Computed values

[LAK on r2SCAN geometries] amorphous InGaZnO4 (cooled at 3 K/ps), O atom (bonded to 2 In and 1 Ga at 1.88 to 2.19 Å), defect-free, quenched sample 7 (remark: such values missed their lab check; a learned potential made the glass; the sign means little, as η is near 1): quadrupole coupling C_Q of ¹⁷O = -4.97 MHz
[HSE06 + transition-state theory with a kT/h prefactor] Si dangling bond back-bonded to three N atoms near the interface of Si3N4 on the polar faces of GaN, 1.0 Å into the amorphous Si3N4 from interface 2, the N face, (000-1), of GaN against Si3N4, total charge 0, reaction: Si-H + H2O → Si-OH + H2 (remark: one path at one site in one model; not checked against measurements): log10 of the zero-point-corrected forward rate per second (at 125 °C) = -8.7, log10 of the zero-point-corrected forward rate per second (at 400 °C) = 0.4, log10 of the zero-point-corrected reverse rate per second (at 125 °C) = -5.5, log10 of the zero-point-corrected reverse rate per second (at 400 °C) = 2.3
[DFT-PBEsol] wurtzite Al0.67Sc0.33N with Mg on 4.17% of the cation sites and O on 4.17% of the anion sites, stress-free, one quasi-random Al30Sc16Mg2N46O2 cell (remark: the same calculation in r2SCAN+rVV10 missed its lab check): optical permittivity perpendicular to c = 5.34, optical permittivity along c = 5.66
[transition-state theory on r2SCAN on r2SCAN+rVV10 geometries] non-crystalline silicon oxycarbide containing 9 atom % C but no H (simulation cell Si42C10O64), one HCl molecule (remark: not checked against measurements; the glass is a bond-switching model; for the intact gas, which may also react with the glass; uncertain by an order of magnitude or more; a real film may be far more permeable; in some cells the top is approximate, as no saddle converged): log10 of the permeability in mol/(m s Pa) (dilute gas, 200 °C, median over 5 cells) = -26.2, log10 of the permeability in mol/(m s Pa) (dilute gas, 400 °C, median over 5 cells) = -23.1, log10 of the permeability in mol/(m s Pa) (dilute gas, 900 °C, median over 5 cells) = -19.9
[ωB97M-V//ωB97X-D3(BJ)] electron-induced fragmentation of a free Y(SH) molecule into a singly charged yttrium cation, neutral SH and 2 outgoing electrons (remark: not checked against measurements; a ground state's spin is unsure; spin-contaminated): thermochemical threshold energy at 0 K = 10.02 eV
[PBEsol on r2SCAN geometries] ZrN in Fm-3m, Pt migration by the vacancy mechanism, on N's site, paired with a vacancy of N, rich limits set by the pure elements or spontaneous vacancies, ignoring other compounds (remark: the same calculation in r2SCAN missed its lab check; diffusion in real samples may be far faster): activation energy of diffusion with equilibrium vacancies (Zr-rich) = 3.52 eV, activation energy of diffusion with equilibrium vacancies (N-rich) = 6.49 eV
[DFT (r2SCAN)] indium monophosphide in F-43m, No. 216, 90° partial dislocation of Shockley type, Burgers vector 1/6⟨112⟩, line along ⟨110⟩, glide plane (111), core structure: glide set, with the double-period reconstruction, dipole array with cores 20 Å apart (remark: not checked against measurements): core energy (core radius b, mean of the In and P cores) = 0.187 eV/Å, line energy (core, elastic and stacking fault parts, mean of the In and P cores) = 0.484 eV/Å, prelogarithmic elastic factor = 0.140 eV/Å, excess volume per unit length (mean of the In and P cores) = -0.1 Å³/Å
[hybrid DFT (HSE06)] cubic Laves phase ZrMo2, r2SCAN structure: mean Fermi velocity = 7.37 ×10⁵ m/s
[scalar-relativistic Hartree-Fock] an isolated pair of neutral Si and Pt atoms, lowest electronic state found, relative to the separate atoms (remark: not checked against measurements; lacks spin-orbit coupling, which matters here): interaction energy (0.9 Å apart) = 197.8 eV, interaction energy (1 Å apart) = 123.2 eV, interaction energy (1.1 Å apart) = 76.31 eV, interaction energy (1.2 Å apart) = 47.11 eV, interaction energy (1.3 Å apart) = 28.76 eV, interaction energy (1.4 Å apart) = 16.82 eV
[RPBE + defect scattering theory] zirconium disilicide in Cmcm, No. 63, off-center substitutional H at the Si site, the 4c Si site whose nearest neighbor is Si at 2.60 Å (remark: not checked against measurements): residual resistivity in the dilute limit (averaged over directions) = 25.3 μΩ cm per at.%
[LAK on r2SCAN geometries] amorphous In-Ga-Zn oxide (In:Ga:Zn = 1:1:2), O atom (bonded to 1 In, 1 Ga and 2 Zn; 3.12 Å from the defect) at interstitial H (charge +1; as a hydroxyl; nearest metals Zn at 2.6 Å, In at 2.6 Å, In at 2.8 Å, Zn at 2.8 Å and Ga at 3.0 Å) (remark: such values missed their lab check; a learned potential made the glass): quadrupole coupling C_Q of ¹⁷O = 2.02 MHz
[r2SCAN-D4//ωB97X-D3(BJ)] gas-phase ion-pair formation e⁻ + EtCHO → CH2CH2CHO⁺ (much stretched) + H⁻ + e⁻, parent molecule: propanal (remark: not checked against measurements; DFT may falsely share the charge between the ion's pieces): thermochemical threshold energy at 0 K = 11.62 eV
[HSE06 ΔSCF on r2SCAN+rVV10 geometries] β-Si3N4(0001) with 6.0 F and 6.0 NH per nm², C atom (in CH3; bonded to 3 H, and to Si of the surface) of reacted AlMe2(OiPr) (split into C4H10AlFO (with F from the slab, on F) and CH3 (on Si)), coverage 0.67 per nm² (remark: its lab check passed, but had no case like this; other products may be lower): core-level C 1s binding energy (from the vacuum level of the adsorbate-free surface, calibrated to one measured line) = 289.24 eV
[transition-state theory on rev-vdW-DF2//r2SCAN+rVV10] bare Mo(110) surface, reaction Mo(NtBu)2(NMe2)2 → Mo(NtBu)(NMe2)2* + NtBu* (Mo(NtBu)2(NMe2)2 = bis(tert-butylimido)bis(dimethylamido)molybdenum) at a full inhibitor layer of ethanol (bound by EtOH → C2H5O* + ½ H2; 5.9 per nm²), 1.54 nm² cell, gas at 10 Pa (remark: not checked against measurements; a structure isn't fully relaxed; from a constrained structure, not a true saddle; the final products' energy is unknown; the inhibitors move aside, over an unknown barrier; with estimated vibrations): log10 of the net rate per site in s⁻¹, ignoring competing reactions (150 °C) = -58.0, log10 of the net rate per site in s⁻¹, ignoring competing reactions (250 °C) = -48.1, log10 of the net rate per site in s⁻¹, ignoring competing reactions (350 °C) = -41.4
[RPBE ΔSCF on r2SCAN+rVV10 geometries] pristine W(110), C atom (bonded to H and 2 C, and to 2 W of the surface; one of 2 alike) of intact adsorbed thiophene, coverage 0.88 per nm² (remark: not checked against measurements; at best metastable, as a reacted form is lower): core-level C 1s binding-energy shift (relative to C bonded to H and 2 C in gaseous thiophene, after adding the adsorbate-free surface's work function) = -1.26 eV
[r2SCAN ΔSCF on r2SCAN+rVV10 geometries] p(2×2) asymmetric-dimer reconstruction of clean Si(100), Hf atom (in Cl3Hf; bonded to 3 Cl, and to 2 Si of the surface) of the adsorbed product of the step HfCl4 → HfCl3* + Cl*, coverage 0.85 per nm² (remark: its lab check passed, but had no case like this; its calibration, in a metal, may not carry over; the product may have lower forms; less sure, as electrons probably drifted into a level that the hole pulls down; less sure for a transition metal in a compound): core-level Hf 4f7/2 binding energy (from the vacuum level of the adsorbate-free surface, calibrated to one measured line) = 21.40 eV